Simulation summary

Within r2SCAN+rVV10, Na/Ta co-doped CaTiO₃ perovskite (2 Na replacing Ca and 2 Ta replacing Ti per 8 f.u.) (single stress-free SQS cell, P1) (remark: not checked against measurements) is found to have an average distance from Ta to its bonded neighbors of 1.974 Å, a shortest bond distance involving tantalum of 1.925 Å, an effective number of neighbours coordinating tantalum of 6, a max. Ta displacement from ideal site of 0.06 Å and a max. O displacement from ideal site of 0.54 Å.